Relaxed structures from a DFT study of a Ga vacancy near the interface of HfO2 on GaN(0001)

They can include metastable forms and reference structures, such as a clean host or a free molecule. Learned potentials proposed many of the starting structures, and made any amorphous part.

A periodic cell (Ga74H4Hf36N75O73, charge +2, net moment 1 μB), relaxed in r2SCAN:
262
Lattice="11.4785 0 0 -0.4415 11.47 0 0.3635 -0.1144 23.3649" pbc="T T T"
N 6.689 0.403 0.105
N 8.92 2.592 0.094
N 5.747 3.377 0.118
N 2.554 3.964 0.132
N 4.867 6.381 0.148
N 1.808 7.015 0.134
N 10.221 7.865 0.09
N 0.988 10.249 0.13
N 0.547 1.579 0.2
N 10.941 4.713 0.158
N 6.966 8.631 0.241
N 4.141 9.334 0.249
N 7.964 5.643 0.3
N 9.308 10.921 0.328
N 3.651 0.958 0.404
Ga 0.524 8.429 0.64
Ga 4.352 4.579 0.733
Ga 1.226 5.241 0.747
Ga 8.79 9.073 0.702
Ga 8.456 0.834 0.786
Ga 10.705 2.893 0.811
Ga 7.522 3.784 0.787
Ga 9.797 6.105 0.81
Ga 2.786 10.577 0.79
Ga 5.375 1.624 0.887
Ga 2.227 2.188 0.896
Ga 3.528 7.599 0.858
Ga 5.806 10.066 0.872
Ga 6.584 6.861 0.98
Ga -0.36 11.376 0.984
N 0.462 8.393 2.695
N 8.856 9.136 2.718
N 8.441 0.746 2.762
N 5.363 1.547 2.83
N 2.262 2.241 2.847
N 10.65 2.981 2.79
N 7.55 3.814 2.769
N 4.42 4.614 2.779
N 1.311 5.282 2.757
N 9.732 6.096 2.777
N 3.497 7.602 2.838
N 2.735 10.627 2.82
N 6.598 6.862 2.908
N 5.775 9.953 2.858
N -0.385 11.401 2.889
Ga 1.717 7.075 3.212
Ga 6.686 0.267 3.442
Ga 3.604 0.959 3.417
Ga 8.871 2.524 3.406
Ga 5.771 3.35 3.405
Ga 2.678 4.045 3.39
Ga 11.024 4.78 3.384
Ga 7.975 5.587 3.433
Ga 10.176 7.885 3.359
Ga 7.121 8.671 3.423
Ga 0.966 10.13 3.413
Ga 9.293 10.909 3.407
Ga 0.489 1.738 3.454
Ga 4.815 6.384 3.489
Ga 4.028 9.344 3.457
N 10.206 7.866 5.335
N 6.678 0.23 5.388
N 3.615 0.915 5.374
N 0.507 1.754 5.398
N 8.872 2.529 5.375
N 5.754 3.385 5.368
N 2.689 4.094 5.354
N 11.041 4.806 5.353
N 7.958 5.615 5.389
N 7.185 8.675 5.378
N 0.977 10.101 5.37
N 9.341 10.937 5.367
N 4.779 6.653 5.545
N 4.097 9.1 5.534
Ga 8.46 0.737 6.023
Ga 5.365 1.534 5.981
Ga 2.287 2.236 5.983
Ga 10.64 3.014 6.035
Ga 7.554 3.818 6.007
Ga 4.421 4.663 6.022
Ga 1.306 5.258 5.998
Ga 9.744 6.099 6.011
Ga 0.437 8.381 6.008
Ga 8.922 9.175 6.04
Ga 5.868 9.899 6.048
Ga 2.736 10.578 6.028
Ga 11.106 11.434 6
Ga 6.702 6.947 6.055
N 3.771 7.688 6.069
N 3.725 7.673 7.652
N 11.573 -0.012 7.943
N 5.41 1.513 7.912
N 2.309 2.278 7.916
N 4.513 4.601 7.934
N 1.414 5.348 7.923
N 0.535 8.383 7.928
N 2.755 10.677 7.945
N 8.504 0.737 7.97
N 10.7 3.059 7.998
N 7.61 3.812 7.95
N 9.806 6.109 7.963
N 6.745 6.904 7.989
N 8.949 9.168 7.987
N 5.878 9.938 7.973
Ga 3.65 1.015 8.543
Ga 5.834 3.289 8.539
Ga 2.76 4.051 8.541
Ga 4.979 6.376 8.547
Ga 1.901 7.139 8.479
Ga 4.117 9.442 8.55
Ga 6.731 0.251 8.605
Ga 0.56 1.76 8.601
Ga 8.918 2.518 8.595
Ga 11.115 4.858 8.64
Ga 8.041 5.597 8.602
Ga 0.976 10.195 8.562
Ga 10.231 7.876 8.652
Ga 7.191 8.686 8.675
Ga 9.39 10.944 8.655
N 6.726 0.221 10.54
N 3.67 1.021 10.457
N 5.839 3.273 10.454
N 2.789 4.047 10.461
N 8.01 5.596 10.539
N 4.907 6.386 10.504
N 1.87 7.135 10.464
N 4.065 9.414 10.496
N 0.968 10.205 10.48
N 0.592 1.774 10.564
N 8.921 2.495 10.556
N 11.139 4.873 10.634
N 10.232 7.884 10.596
N 7.165 8.695 10.611
N 9.409 10.945 10.61
Ga 2.394 2.279 11.133
Ga 10.703 3.041 11.081
Ga 7.573 3.793 11.063
Ga 4.551 4.552 11.1
Ga 1.506 5.309 11.098
Ga 6.7 6.908 11.146
Ga 0.525 8.446 11.083
Ga 2.743 10.723 11.068
Ga 8.471 0.679 11.185
Ga 5.421 1.513 11.171
Ga 3.6 7.669 11.175
Ga 11.612 -0.014 11.257
Ga 9.732 6.13 11.307
Ga 5.802 9.953 11.268
Ga 8.931 9.169 11.368
O 2.522 11.039 12.843
O 10.609 2.81 12.925
O 7.52 3.676 12.922
O 4.812 4.244 12.919
O 2.071 5.298 12.909
H 8.93 9.247 12.915
O 5.39 1.3 12.969
O 2.513 2.417 13.017
O 6.404 6.895 12.973
O 3.401 7.868 13.043
O 0.667 8.621 12.953
O 0.353 0.088 13.12
O 8.323 0.61 13.098
O 9.262 6.251 13.069
O 5.63 9.931 13.115
Hf 8.825 2.474 13.909
Hf 1.532 7.046 13.896
Hf 0.703 1.941 13.992
Hf 6.453 5.103 14.09
Hf 3.938 0.831 14.163
Hf 5.136 8.041 14.176
Hf 3.352 4.348 14.317
Hf 1.244 10.204 14.321
O 4.708 6.032 14.608
Hf 6.886 11.093 14.633
O 11.443 5.988 14.68
Hf 9.432 6.196 15.012
O 6.814 9.014 14.963
O 1.905 0.818 15.146
O 8.958 4.111 15.056
O 3.098 10.442 15.143
O 1.485 3.424 15.196
O 10.47 1.843 15.363
O 3.988 2.55 15.436
O 2.424 5.913 15.422
O 5.569 0.393 15.548
O 7.759 1.708 15.518
O 1.449 8.296 15.465
O 7.433 6.334 15.569
O 6.044 4.098 15.778
O -0.137 10.183 15.788
O 8.547 10.728 15.87
O 4.293 8.369 16.105
O 9.7 7.953 16.221
Hf 0.697 4.957 16.332
Hf 7.83 8.841 16.646
Hf 10.708 0.18 16.674
Hf 6.016 2.224 16.703
Hf 4.189 10.378 16.848
Hf 9.366 3.142 16.907
O 9.978 5.277 16.857
Hf 2.535 2.21 17.019
Hf 2.988 7.12 17.009
O 6.234 10.168 17.125
Hf 0.006 8.602 17.157
O 4.651 5.856 17.314
O 2.419 4.344 17.372
Hf 6.68 5.46 17.416
O 0.846 1.226 17.539
O 0.738 6.614 17.501
O 7.541 3.447 17.591
O 11.372 3.634 17.639
O 3.552 0.511 17.694
O 2.08 8.911 17.849
O 6.899 7.503 17.904
O 9.806 1.437 18.043
O 4.428 2.825 18.089
O 10.648 10.202 18.193
O 6.117 0.926 18.362
O 8.204 9.575 18.659
Hf 3.826 4.716 18.796
O 8.406 5.783 18.826
O 4.43 9.84 18.847
Hf 10.379 5.601 18.863
O 3.071 6.719 19.091
O 10.403 7.633 19.131
Hf 11.53 2.261 19.191
O 5.866 4.838 19.247
Hf 6.383 10.572 19.15
O 2.158 2.71 19.342
Hf 4.31 1.136 19.617
O 10.045 3.698 19.645
Hf 7.918 7.587 19.703
Hf 2.852 8.948 19.709
Hf 9.643 10.48 19.948
O 11.4 0.568 20.315
O 2.33 10.743 20.331
O 8.354 0.166 20.437
O 6.443 8.924 20.435
O 5.696 0.045 20.745
O 5.522 2.497 20.706
O 1.332 5.121 20.726
O 1.335 7.912 20.831
O 3.887 4.705 20.958
O 9.025 8.752 21.008
Hf 6.143 4.398 21.148
O 10.041 5.884 21.088
O 3.988 7.949 21.146
O 6.874 6.462 21.185
O 11.675 2.856 21.297
O 7.909 3.403 21.288
Hf 10.821 7.825 21.273
O 11.157 9.864 21.254
O 2.947 1.475 21.372
Hf 2.144 3.339 21.415
Hf 2.617 6.444 21.375
Hf 7.07 1.315 21.498
Hf 1.43 -0.049 21.61
Hf 9.969 3.911 21.664
Hf 5.783 8.024 22.039
H 3.967 0.934 22.747
H 8.215 5.761 22.673
H 9.777 10.818 22.681

A periodic cell (Ga74H4Hf36N75O73, charge +1), relaxed in r2SCAN:
262
Lattice="11.4785 0 0 -0.4415 11.47 0 0.3635 -0.1144 23.3649" pbc="T T T"
N 6.682 0.402 0.106
N 8.915 2.59 0.089
N 5.74 3.378 0.112
N 2.546 3.968 0.134
N 1.799 7.011 0.133
N 10.218 7.863 0.095
N 0.982 10.238 0.133
N 0.547 1.577 0.193
N 10.939 4.712 0.151
N 4.848 6.391 0.165
N 6.96 8.63 0.244
N 7.955 5.642 0.301
N 4.129 9.319 0.265
N 9.303 10.919 0.328
N 3.645 0.955 0.405
Ga 4.346 4.58 0.743
Ga 0.523 8.412 0.692
Ga 8.787 9.071 0.712
Ga 8.452 0.832 0.79
Ga 10.703 2.893 0.814
Ga 7.517 3.783 0.789
Ga 1.222 5.253 0.787
Ga 9.792 6.101 0.817
Ga 2.777 10.572 0.804
Ga 5.368 1.624 0.89
Ga 2.223 2.19 0.903
Ga 3.495 7.589 0.919
Ga 5.796 10.063 0.885
Ga 6.576 6.86 0.99
Ga -0.361 11.372 0.986
N 0.466 8.375 2.708
N 8.85 9.136 2.718
N 8.436 0.745 2.762
N 5.358 1.548 2.83
N 2.258 2.244 2.848
N 10.645 2.975 2.786
N 7.544 3.811 2.768
N 4.417 4.615 2.779
N 1.304 5.294 2.762
N 9.725 6.092 2.775
N 2.732 10.627 2.824
N 6.591 6.863 2.912
N 3.458 7.593 2.883
N 5.768 9.952 2.864
N -0.386 11.398 2.888
Ga 6.682 0.267 3.446
Ga 3.597 0.959 3.423
Ga 8.869 2.523 3.411
Ga 5.764 3.352 3.41
Ga 2.665 4.057 3.397
Ga 11.023 4.777 3.392
Ga 7.971 5.587 3.435
Ga 10.174 7.884 3.368
Ga 7.118 8.672 3.433
Ga 0.961 10.115 3.42
Ga 9.293 10.907 3.41
Ga 0.486 1.735 3.458
Ga 4.803 6.39 3.502
Ga 1.68 7.064 3.469
Ga 4.019 9.336 3.473
N 10.199 7.867 5.336
N 6.682 0.238 5.391
N 3.608 0.926 5.378
N 0.507 1.744 5.399
N 8.875 2.53 5.377
N 5.751 3.387 5.37
N 2.675 4.124 5.356
N 11.039 4.799 5.353
N 7.954 5.611 5.388
N 7.191 8.68 5.384
N 0.981 10.07 5.373
N 9.344 10.937 5.366
N 4.116 9.118 5.542
N 4.799 6.657 5.554
Ga 1.318 5.435 5.91
Ga 0.534 8.244 5.923
Ga 8.468 0.739 6.021
Ga 5.361 1.536 5.98
Ga 2.278 2.27 5.975
Ga 10.655 3.025 6.028
Ga 7.555 3.817 6.005
Ga 4.413 4.671 6.018
Ga 9.747 6.097 5.996
Ga 8.944 9.166 6.034
Ga 5.876 9.906 6.05
Ga 2.73 10.578 6.022
Ga 11.122 11.407 5.992
Ga 6.709 6.949 6.055
N 3.787 7.697 6.074
N 3.743 7.681 7.669
N 11.579 -0.015 7.939
N 5.413 1.515 7.913
N 2.311 2.284 7.912
N 4.517 4.605 7.933
N 1.42 5.365 7.891
N 0.548 8.372 7.894
N 2.761 10.68 7.944
N 8.508 0.74 7.971
N 10.705 3.058 7.997
N 7.612 3.813 7.951
N 9.809 6.108 7.955
N 6.755 6.906 7.993
N 8.956 9.169 7.986
N 5.887 9.943 7.978
Ga 3.648 1.018 8.534
Ga 5.833 3.294 8.534
Ga 2.747 4.069 8.514
Ga 4.986 6.381 8.545
Ga 1.907 7.141 8.471
Ga 4.124 9.446 8.548
Ga 0.976 10.175 8.534
Ga 6.736 0.255 8.602
Ga 0.564 1.758 8.588
Ga 8.925 2.522 8.588
Ga 11.136 4.864 8.608
Ga 8.052 5.599 8.598
Ga 10.254 7.878 8.622
Ga 9.396 10.944 8.645
Ga 7.201 8.688 8.671
N 2.79 4.052 10.447
N 6.73 0.224 10.541
N 3.672 1.024 10.454
N 5.842 3.275 10.453
N 8.015 5.598 10.539
N 4.913 6.388 10.506
N 1.876 7.138 10.467
N 4.071 9.419 10.499
N 0.972 10.202 10.466
N 0.596 1.774 10.558
N 8.924 2.497 10.555
N 11.144 4.875 10.621
N 10.239 7.886 10.58
N 7.169 8.696 10.612
N 9.413 10.947 10.605
Ga 2.396 2.286 11.119
Ga 10.708 3.046 11.068
Ga 7.577 3.795 11.058
Ga 4.55 4.554 11.088
Ga 1.508 5.312 11.085
Ga 6.706 6.909 11.144
Ga 0.529 8.446 11.073
Ga 2.742 10.726 11.058
Ga 11.618 -0.015 11.242
Ga 8.477 0.681 11.178
Ga 5.422 1.514 11.166
Ga 3.604 7.672 11.171
Ga 9.742 6.133 11.294
Ga 5.807 9.955 11.266
Ga 8.941 9.168 11.357
O 2.526 11.034 12.84
O 10.611 2.81 12.917
O 7.521 3.678 12.922
O 4.808 4.244 12.914
O 2.068 5.293 12.904
O 0.669 8.62 12.949
H 8.942 9.245 12.906
O 5.389 1.301 12.967
O 2.515 2.418 13.011
O 6.41 6.896 12.975
O 3.403 7.868 13.044
O 0.357 0.083 13.111
O 8.326 0.608 13.097
O 9.277 6.255 13.063
O 5.639 9.932 13.118
Hf 8.828 2.472 13.902
Hf 1.531 7.043 13.889
Hf 0.704 1.935 13.981
Hf 6.443 5.101 14.086
Hf 3.938 0.828 14.16
Hf 5.138 8.039 14.174
Hf 3.343 4.342 14.306
Hf 1.246 10.2 14.318
O 4.706 6.031 14.605
Hf 6.888 11.09 14.63
O 11.443 5.987 14.681
Hf 9.432 6.193 15.007
O 6.814 9.011 14.97
O 1.903 0.813 15.14
O 8.976 4.106 15.053
O 3.099 10.441 15.144
O 1.484 3.419 15.191
O 10.473 1.834 15.355
O 3.985 2.546 15.436
O 2.423 5.904 15.415
O 5.572 0.391 15.548
O 7.762 1.71 15.517
O 1.455 8.289 15.459
O 7.433 6.323 15.567
O 6.045 4.092 15.775
O -0.134 10.176 15.788
O 8.545 10.725 15.874
O 4.294 8.368 16.105
O 9.696 7.949 16.221
Hf 0.694 4.951 16.33
Hf 10.713 0.177 16.671
Hf 6.015 2.221 16.704
Hf 7.829 8.84 16.655
Hf 9.367 3.138 16.905
O 9.975 5.277 16.863
Hf 4.188 10.377 16.851
Hf 2.533 2.211 17.021
Hf 2.986 7.116 16.999
O 6.231 10.165 17.134
Hf 0.004 8.595 17.163
O 4.648 5.845 17.307
O 2.415 4.342 17.373
Hf 6.675 5.456 17.417
O 0.849 1.214 17.54
O 0.743 6.61 17.49
O 7.541 3.447 17.592
O 11.372 3.614 17.621
O 3.552 0.511 17.694
O 2.073 8.91 17.845
O 6.89 7.499 17.905
O 9.805 1.433 18.039
O 4.428 2.828 18.088
O 10.636 10.198 18.19
O 6.115 0.922 18.362
O 8.192 9.568 18.671
Hf 3.818 4.722 18.803
O 8.4 5.792 18.834
O 4.422 9.832 18.848
Hf 10.372 5.612 18.866
O 3.073 6.721 19.074
O 10.435 7.64 19.124
Hf 11.533 2.258 19.192
O 5.861 4.841 19.249
Hf 6.372 10.566 19.162
O 2.158 2.703 19.338
Hf 4.304 1.144 19.619
O 10.054 3.704 19.641
Hf 7.888 7.586 19.724
Hf 2.844 8.931 19.707
Hf 9.64 10.475 19.949
O 11.398 0.563 20.313
O 2.326 10.726 20.34
O 8.349 0.16 20.443
O 6.425 8.921 20.456
O 5.69 0.047 20.747
O 5.521 2.496 20.703
O 1.348 5.113 20.727
O 1.335 7.898 20.835
O 3.892 4.704 20.966
O 9.024 8.739 21.002
O 10.041 5.886 21.083
O 3.98 7.936 21.142
Hf 6.138 4.396 21.154
O 6.856 6.458 21.2
O 11.672 2.853 21.294
O 7.908 3.403 21.284
Hf 10.824 7.822 21.289
O 11.152 9.86 21.253
O 2.945 1.472 21.365
Hf 2.14 3.338 21.435
Hf 2.616 6.44 21.413
Hf 7.068 1.315 21.504
Hf 1.43 -0.06 21.619
Hf 9.971 3.911 21.668
Hf 5.756 8.022 22.074
H 3.962 0.928 22.749
H 8.204 5.762 22.675
H 9.771 10.817 22.681

A periodic cell (Ga74H4Hf36N75O73, charge +1, net moment 2 μB), relaxed in r2SCAN:
262
Lattice="11.4785 0 0 -0.4415 11.47 0 0.3635 -0.1144 23.3649" pbc="T T T"
N 6.721 0.418 0.075
N 8.949 2.601 0.076
N 5.779 3.371 0.078
N 2.567 3.968 0.1
N 10.977 4.723 0.137
N 4.894 6.375 0.117
N 1.835 7.023 0.118
N 10.249 7.87 0.087
N 0.995 10.253 0.097
N 0.567 1.584 0.177
N 7.002 8.633 0.192
N 4.165 9.343 0.219
N 8.013 5.633 0.261
N 9.329 10.924 0.319
N 3.671 0.977 0.361
Ga 4.368 4.56 0.699
Ga 0.555 8.431 0.672
Ga 8.818 9.076 0.705
Ga 2.796 10.596 0.742
Ga 8.485 0.845 0.772
Ga 10.733 2.909 0.805
Ga 7.547 3.785 0.771
Ga 1.261 5.256 0.77
Ga 9.838 6.107 0.813
Ga 5.848 10.079 0.819
Ga 5.395 1.622 0.864
Ga 2.244 2.197 0.883
Ga 6.635 6.859 0.923
Ga 3.552 7.6 0.856
Ga -0.338 11.383 0.977
N 8.471 0.762 2.745
N 4.44 4.566 2.706
N 1.357 5.305 2.737
N 0.51 8.396 2.682
N 8.885 9.135 2.716
N 2.724 10.667 2.741
N 5.38 1.536 2.802
N 2.268 2.252 2.825
N 10.678 3 2.781
N 7.575 3.816 2.751
N 9.78 6.101 2.775
N 6.67 6.858 2.832
N 3.574 7.616 2.816
N 5.838 9.974 2.778
N -0.374 11.411 2.878
Ga 1.787 7.097 3.338
Ga 4.062 9.416 3.34
Ga 6.717 0.271 3.416
Ga 3.609 0.974 3.394
Ga 8.903 2.534 3.399
Ga 5.796 3.332 3.383
Ga 2.694 4.053 3.385
Ga 11.085 4.796 3.396
Ga 8.022 5.588 3.418
Ga 4.886 6.331 3.378
Ga 10.227 7.895 3.367
Ga 7.136 8.665 3.395
Ga 0.982 10.136 3.41
Ga 9.309 10.911 3.401
Ga 0.503 1.744 3.453
N 5.808 3.3 5.346
N 5.073 6.2 5.298
N 1.58 7.037 5.273
N 10.215 7.885 5.35
N 4.114 9.628 5.272
N 6.716 0.245 5.366
N 3.602 0.988 5.355
N 0.496 1.757 5.399
N 8.899 2.528 5.369
N 2.704 4.052 5.357
N 11.086 4.806 5.37
N 8.021 5.59 5.378
N 7.146 8.649 5.364
N 0.949 10.159 5.375
N 9.327 10.926 5.363
Ga 11.53 -0.03 6
Ga 8.474 0.743 6.016
Ga 5.374 1.5 5.97
Ga 2.268 2.258 5.985
Ga 10.655 3.031 6.035
Ga 7.577 3.802 5.996
Ga 4.455 4.529 6.011
Ga 1.374 5.281 6.03
Ga 9.791 6.103 6.013
Ga 6.72 6.891 6.031
Ga 0.475 8.414 6.041
Ga 8.901 9.158 6.028
Ga 5.861 9.927 6.021
Ga 2.688 10.687 6.016
N 5.384 1.486 7.91
N 2.277 2.268 7.93
N 7.586 3.795 7.948
N 4.486 4.558 7.941
N 2.711 10.676 7.95
N 11.537 -0.022 7.954
N 8.471 0.721 7.969
N 10.67 3.041 8.007
N 1.379 5.32 7.984
N 9.782 6.1 7.977
N 6.687 6.874 7.978
N 0.481 8.384 7.986
N 8.892 9.155 7.986
N 5.814 9.911 7.957
N 3.582 7.62 8.235
Ga 3.618 1.006 8.547
Ga 5.813 3.261 8.543
Ga 6.7 0.222 8.598
Ga 0.53 1.746 8.607
Ga 8.893 2.5 8.593
Ga 2.727 4.039 8.571
Ga 8.013 5.585 8.594
Ga 4.947 6.312 8.615
Ga 1.766 7.1 8.637
Ga 4.058 9.456 8.611
Ga 0.936 10.183 8.587
Ga 11.087 4.835 8.654
Ga 10.185 7.878 8.662
Ga 7.132 8.662 8.66
Ga 9.354 10.927 8.654
N 6.699 0.199 10.539
N 3.641 1.004 10.466
N 5.812 3.25 10.464
N 2.763 4.031 10.499
N 7.979 5.581 10.539
N 0.931 10.193 10.514
N 0.562 1.759 10.577
N 8.891 2.477 10.559
N 4.886 6.344 10.58
N 1.783 7.108 10.615
N 10.18 7.876 10.617
N 7.115 8.676 10.604
N 4.03 9.42 10.564
N 9.375 10.93 10.616
N 11.102 4.85 10.661
Ga 2.366 2.259 11.146
Ga 10.669 3.021 11.089
Ga 7.547 3.777 11.063
Ga 4.525 4.515 11.146
Ga 0.456 8.449 11.146
Ga 2.701 10.719 11.099
Ga 8.44 0.666 11.188
Ga 5.394 1.488 11.171
Ga 1.464 5.264 11.166
Ga 6.677 6.89 11.165
Ga 3.563 7.651 11.201
Ga 11.574 -0.022 11.274
Ga 9.699 6.113 11.315
Ga 5.774 9.942 11.291
Ga 8.877 9.158 11.368
O 10.591 2.801 12.937
O 7.51 3.666 12.924
H 8.858 9.244 12.916
O 2.494 11.031 12.873
O 5.362 1.281 12.97
O 2.502 2.384 13.031
O 4.814 4.217 12.961
O 2.075 5.263 12.962
O 6.41 6.894 12.996
O 0.618 8.629 13.01
O 0.323 0.085 13.14
O 8.3 0.607 13.105
O 9.233 6.229 13.081
O 3.387 7.867 13.079
O 5.624 9.927 13.14
Hf 8.81 2.466 13.92
Hf 1.535 7.045 13.901
Hf 0.694 1.937 14.001
Hf 6.465 5.098 14.102
Hf 3.915 0.83 14.176
Hf 5.135 8.036 14.194
Hf 3.366 4.349 14.366
Hf 1.225 10.199 14.352
O 4.714 6.032 14.623
O 11.438 5.98 14.68
Hf 6.878 11.085 14.651
Hf 9.431 6.189 15.022
O 6.818 9.003 14.971
O 8.924 4.11 15.063
O 1.875 0.809 15.166
O 1.487 3.417 15.206
O 3.082 10.448 15.17
O 10.456 1.85 15.376
O 2.421 5.922 15.436
O 7.747 1.701 15.529
O 3.978 2.538 15.462
O 1.452 8.281 15.487
O 5.559 0.396 15.551
O 7.434 6.335 15.584
O 6.028 4.099 15.784
O 11.323 10.164 15.808
O 8.548 10.723 15.871
O 4.294 8.379 16.118
O 9.697 7.942 16.232
Hf 0.698 4.952 16.333
Hf 10.706 0.18 16.681
Hf 6.005 2.225 16.709
Hf 7.833 8.835 16.652
Hf 9.363 3.142 16.917
O 9.988 5.259 16.855
Hf 4.192 10.392 16.857
Hf 2.517 2.213 17.049
Hf 2.983 7.135 17.013
O 6.241 10.178 17.119
Hf -0.004 8.595 17.188
O 4.654 5.865 17.313
O 2.43 4.352 17.367
Hf 6.682 5.465 17.425
O 0.72 6.598 17.524
O 0.839 1.202 17.555
O 7.534 3.45 17.595
O 11.389 3.607 17.617
O 3.549 0.515 17.707
O 6.893 7.51 17.913
O 2.061 8.912 17.865
O 9.795 1.436 18.048
O 4.426 2.83 18.106
O 10.645 10.21 18.203
O 6.117 0.923 18.353
O 8.208 9.579 18.657
Hf 3.831 4.731 18.796
O 8.424 5.801 18.807
O 4.435 9.835 18.845
Hf 10.402 5.623 18.86
O 3.075 6.729 19.081
O 10.412 7.658 19.119
Hf 11.524 2.261 19.194
O 5.871 4.85 19.25
Hf 6.388 10.574 19.151
O 2.136 2.709 19.321
Hf 4.315 1.144 19.625
O 10.057 3.719 19.63
Hf 7.931 7.592 19.704
Hf 2.856 8.949 19.715
Hf 9.645 10.486 19.952
O 11.394 0.576 20.326
O 2.35 10.747 20.342
O 8.358 0.173 20.425
O 6.45 8.927 20.43
O 5.707 0.055 20.74
O 5.535 2.508 20.696
O 1.347 5.125 20.702
O 1.344 7.91 20.828
O 3.895 4.71 20.952
O 9.037 8.758 21.007
O 10.058 5.902 21.067
O 3.997 7.941 21.131
Hf 6.154 4.408 21.155
O 6.895 6.464 21.171
O 11.171 9.871 21.239
O 2.955 1.496 21.344
O 11.671 2.865 21.288
O 7.927 3.417 21.266
Hf 10.836 7.84 21.289
Hf 2.138 3.352 21.418
Hf 2.627 6.445 21.385
Hf 7.085 1.335 21.487
Hf 1.438 -0.043 21.612
Hf 9.981 3.928 21.661
Hf 5.79 8.024 22.036
H 8.277 5.754 22.634
H 3.987 0.973 22.707
H 9.798 10.814 22.672
